First-principles data

La6GeSb2S3 (C2/m)
functional: r2SCAN+rVV10
plasma frequency: 3.20 eV
rms Fermi velocity: 5.66 ×10⁵ m/s
resistivity times mean free path: 28.2 ×10⁻¹⁶ Ω m²
lowest plasma frequency: 3.13 eV
highest plasma frequency: 3.29 eV
resistivity times mean free path along best axis: 27.3 ×10⁻¹⁶ Ω m²

Ti4Ta2C3S3 (No. 15)
functional: r²SCAN
plasma frequency: 4.14 eV
rms Fermi velocity: 4.80 ×10⁵ m/s
resistivity times mean free path: 14.5 ×10⁻¹⁶ Ω m²
lowest plasma frequency: 3.05 eV
highest plasma frequency: 4.60 eV
resistivity times mean free path along best axis: 11.9 ×10⁻¹⁶ Ω m²

Mn4Ni5Si3 (No. 38)
functional: r²SCAN
plasma frequency: 1.97 eV
rms Fermi velocity: 1.98 ×10⁵ m/s
resistivity times mean free path: 28.1 ×10⁻¹⁶ Ω m²
lowest plasma frequency: 1.78 eV
highest plasma frequency: 2.15 eV
resistivity times mean free path along best axis: 23.5 ×10⁻¹⁶ Ω m²

Mn2VGe (No. 225)
functional: r²SCAN
plasma frequency: 2.78 eV
rms Fermi velocity: 4.15 ×10⁵ m/s
resistivity times mean free path: 27.5 ×10⁻¹⁶ Ω m²
spin polarisation of current: 69 %

Ag3AuZn4 (I4/mmm)
functional: r²SCAN
plasma frequency: 8.84 eV
rms Fermi velocity: 14.1 ×10⁵ m/s
resistivity times mean free path: 9.11 ×10⁻¹⁶ Ω m²
lowest plasma frequency: 8.69 eV
highest plasma frequency: 8.92 eV
resistivity times mean free path along best axis: 8.87 ×10⁻¹⁶ Ω m²

Ti3Pt7 (No. 12)
functional: r²SCAN
plasma frequency: 2.24 eV
rms Fermi velocity: 2.71 ×10⁵ m/s
resistivity times mean free path: 32.2 ×10⁻¹⁶ Ω m²
lowest plasma frequency: 1.41 eV
highest plasma frequency: 2.75 eV
resistivity times mean free path along best axis: 22.3 ×10⁻¹⁶ Ω m²

BaMg2Ru2O7 (No. 139)
functional: r²SCAN
plasma frequency: 2.94 eV
rms Fermi velocity: 4.98 ×10⁵ m/s
resistivity times mean free path: 28.9 ×10⁻¹⁶ Ω m²
lowest plasma frequency: 0.05 eV
highest plasma frequency: 3.60 eV
resistivity times mean free path along best axis: 19.3 ×10⁻¹⁶ Ω m²

CaLa2Mg3 (No. 123)
functional: r²SCAN
plasma frequency: 2.72 eV
rms Fermi velocity: 3.54 ×10⁵ m/s
resistivity times mean free path: 25.2 ×10⁻¹⁶ Ω m²
lowest plasma frequency: 2.71 eV
highest plasma frequency: 2.74 eV
resistivity times mean free path along best axis: 24.7 ×10⁻¹⁶ Ω m²